Calculated properties

[SevenNet-0 (machine-learned potential)] Al3GaIn2N6 (space group No. 8), substitutional zirconium impurity at the indium site (Zr_In) (site 1 of 2), substitution level 1/6: energy of substitution = -2.97 eV